[HSE06 ΔSCF on r2SCAN+rVV10 geometries] hydroxyl-covered monoclinic ZrO2(-111) with a bridging OH density of 4.5 × 10¹⁴ cm⁻², surface O atom (bonded to H and Zr; accepting an H bond from O; 0.4 Å above the adsorbate-free surface's top heavy atom) beside reacted dicobalt hexacarbonyl tert-butylacetylene (rearranged), coverage 0.75 × 10¹⁴ cm⁻² (remark: its lab check passed, but had no case like this; other products may be lower): O 1s binding energy (referenced to the vacuum level of the adsorbate-free surface, calibrated to one measured line) = 535.17 eV, O 1s binding energy shift relative to the substrate peak = 0.53 eV